DFT results

Crystal, Symmetry, Functional, Result
RhTlLiF6, "Cmm2, no. 35", DFT-r2SCAN, "electrons per atom (filled shells, Tl 6s) 1.3; band centre from the valence band top (filled shells, Tl 6s) -3.51 eV; electrons per atom (filled shells, Tl 6p) 0.5; band centre from the valence band top (filled shells, Tl 6p) -5.14 eV; electrons per atom (filled shells, Rh 4d) 7.0; band centre from the valence band top (filled shells, Rh 4d) -2.35 eV"
C26H6F4N4S4, "P-1, no. 2", r2SCAN+rVV10, "electrons per atom (filled shells, S 3p) 3.7; band centre from the valence band top (filled shells, S 3p) -3.76 eV; electrons per atom (filled shells, F 2p) 5.0; band centre from the valence band top (filled shells, F 2p) -6.97 eV"
AlIr4Sc2Si3, "P-4m2, no. 115", DFT-r2SCAN, "electrons per atom (filled shells, Sc 3d) 1.7; band centre from the Fermi level (filled shells, Sc 3d) -2.30 eV; electrons per atom (filled shells, Ir 5d) 8.2; band centre from the Fermi level (filled shells, Ir 5d) -3.47 eV; electrons per atom (filled shells, Al 3p) 2.2; band centre from the Fermi level (filled shells, Al 3p) -4.32 eV"
Au4Pt2La3, "C2/m, no. 12", DFT-r2SCAN, "electrons per atom (filled shells, Au 5d) 9.6; band centre from the Fermi level (filled shells, Au 5d) -4.69 eV"
NpTi2O6, C2/m, r2SCAN+U, "electrons per atom (filled shells, O 2p) 4.8; band centre from the valence band top (filled shells, O 2p) -3.39 eV"
TlCsB2Cl8, "R-3, no. 148", r2SCAN+rVV10, "electrons per atom (filled shells, Cl 3p) 5.3; band centre from the valence band top (filled shells, Cl 3p) -1.86 eV"
SrWON2, P1, DFT-r2SCAN, "electrons per atom (filled shells, W 5d) 3.4; band centre from the valence band top (filled shells, W 5d) -4.54 eV; electrons per atom (filled shells, O 2p) 5.1; band centre from the valence band top (filled shells, O 2p) -3.54 eV; electrons per atom (filled shells, N 2p) 4.2; band centre from the valence band top (filled shells, N 2p) -3.04 eV"
Pt8Rh2Fe, "C2/m, no. 12", DFT-r2SCAN, "electrons per atom (filled shells, Fe 3d) 6.4; band centre from the Fermi level (filled shells, Fe 3d) -3.99 eV; electrons per atom (filled shells, Rh 4d) 8.2; band centre from the Fermi level (filled shells, Rh 4d) -2.68 eV; electrons per atom (filled shells, Pt 5d) 8.9; band centre from the Fermi level (filled shells, Pt 5d) -3.59 eV"
Ni3IrGa2, P2/m, DFT-r2SCAN, "electrons per atom (filled shells, Ga 4p) 2.4; band centre from the Fermi level (filled shells, Ga 4p) -4.76 eV"
Ta3B2S, P63/mmc, DFT-r2SCAN, "electrons per atom (filled shells, Ta 5d) 3.9; band centre from the Fermi level (filled shells, Ta 5d) -4.11 eV; electrons per atom (filled shells, B 2p) 2.6; band centre from the Fermi level (filled shells, B 2p) -3.88 eV; electrons per atom (filled shells, S 3p) 4.5; band centre from the Fermi level (filled shells, S 3p) -6.30 eV"
Nd2B6O10(OH)4·H2O, C2/c, r2SCAN+rVV10, "electrons per atom (filled shells, O 2p) 4.9; band centre from the valence band top (filled shells, O 2p) -2.85 eV"
SnInTi6, "Amm2, no. 38", DFT-r2SCAN, "electrons per atom (filled shells, Sn 5s) 1.4; band centre from the Fermi level (filled shells, Sn 5s) -8.21 eV; electrons per atom (filled shells, Sn 5p) 3.3; band centre from the Fermi level (filled shells, Sn 5p) -3.01 eV"
Rb3N2F9, "P321, no. 150", r2SCAN+rVV10, "electrons per atom (filled shells, Rb 4p) 6.0; band centre from the valence band top (filled shells, Rb 4p) -7.83 eV; electrons per atom (filled shells, N 2p) 2.2; band centre from the valence band top (filled shells, N 2p) -7.87 eV; electrons per atom (filled shells, F 2p) 5.3; band centre from the valence band top (filled shells, F 2p) -3.74 eV"
Pd6La2AsP, "Pmmn, no. 59", DFT-r2SCAN, "electrons per atom (filled shells, La 5d) 1.8; band centre from the Fermi level (filled shells, La 5d) -3.08 eV; electrons per atom (filled shells, La 4f) 0.2; band centre from the Fermi level (filled shells, La 4f) -2.72 eV; electrons per atom (filled shells, Pd 4d) 9.2; band centre from the Fermi level (filled shells, Pd 4d) -3.53 eV"
Sn3Sc5Si, "P6_3/mcm, no. 193", DFT-r2SCAN, "electrons per atom (filled shells, Sc 3d) 1.9; band centre from the Fermi level (filled shells, Sc 3d) -1.55 eV; electrons per atom (filled shells, Sn 5s) 1.4; band centre from the Fermi level (filled shells, Sn 5s) -7.49 eV; electrons per atom (filled shells, Sn 5p) 3.3; band centre from the Fermi level (filled shells, Sn 5p) -2.26 eV"
Nb3Tb2Ge4, "Pnma, no. 62", DFT-r2SCAN, "electrons per atom (filled shells, Tb 5d) 2.3; band centre from the Fermi level (filled shells, Tb 5d) -2.40 eV; electrons per atom (filled shells, Nb 4d) 4.3; band centre from the Fermi level (filled shells, Nb 4d) -2.00 eV; electrons per atom (filled shells, Ge 4s) 1.3; band centre from the Fermi level (filled shells, Ge 4s) -8.94 eV"